First-principles data

Al(111) deposited on Ti<sub>2</sub>O<sub>3</sub>(0001); r2SCAN+rVV10; shortest film–substrate distance 2.67 Å
SrPd<sub>5</sub>(0001) deposited on Sr<sub>2</sub>ZnN<sub>2</sub>(001), lattice match 2; r2SCAN+rVV10; shortest film–substrate distance 2.08 Å; interface dipole barrier 3.66 eV
CaGeN<sub>2</sub>(001) deposited on GaAs(100); r2SCAN+rVV10; shortest film–substrate distance 1.99 Å; interface dipole barrier -1.90 eV
P6/mmm NdGa2(0001) on C2/m Lu2Si2O7(010); r2SCAN+rVV10; shortest film–substrate distance 2.41 Å; interface dipole barrier 2.56 eV
V<sub>3</sub>B<sub>2</sub>(100) deposited on PdSe<sub>2</sub>(001); r2SCAN+rVV10; shortest film–substrate distance 2.02 Å; interface dipole barrier -1.39 eV
ScPd<sub>3</sub>(100) deposited on ThO<sub>2</sub>(111), lattice match 3; r2SCAN+rVV10; shortest film–substrate distance 2.25 Å; interface dipole barrier 0.911 eV
Pm-3m RuAl(110) on Pnnm In4Te3(010), fit 2; r2SCAN+rVV10; shortest film–substrate distance 2.60 Å; interface dipole barrier 0.628 eV
Zr<sub>5</sub>Ge<sub>3</sub>(10-10) deposited on MoSe<sub>2</sub>(0001); r2SCAN+rVV10; shortest film–substrate distance 2.67 Å; interface dipole barrier -0.894 eV
CaSe(100) deposited on PdP<sub>2</sub>O<sub>6</sub>(010); r2SCAN+rVV10; shortest film–substrate distance 2.29 Å
Im-3m Mo(111) on R-3m B(10-11), fit 2; r2SCAN+rVV10; shortest film–substrate distance 2.12 Å; interface dipole barrier -0.307 eV
TbTe(100) deposited on InGaZnO<sub>4</sub>(11-20); r2SCAN+rVV10; shortest film–substrate distance 1.99 Å; interface dipole barrier -0.628 eV
Pd(100) deposited on SrGd<sub>2</sub>O<sub>4</sub>(001); r2SCAN+rVV10; shortest film–substrate distance 2.02 Å; interface dipole barrier 1.31 eV
BaSb<sub>2</sub>O<sub>6</sub>(10-11) deposited on trigonal SiO<sub>2</sub>(10-10); r2SCAN+rVV10; shortest film–substrate distance 1.63 Å
Fe(110) deposited on 4H SiC(10-10); r2SCAN+rVV10; shortest film–substrate distance 2.02 Å; interface dipole barrier 0.178 eV
ScAl<sub>3</sub>(110) deposited on cubic BN(110); r2SCAN+rVV10; shortest film–substrate distance 2.04 Å; interface dipole barrier -0.980 eV
Cu(110) deposited on MgV<sub>2</sub>O<sub>6</sub>(10-1), lattice match 4; r2SCAN+rVV10; shortest film–substrate distance 1.90 Å; interface dipole barrier -0.594 eV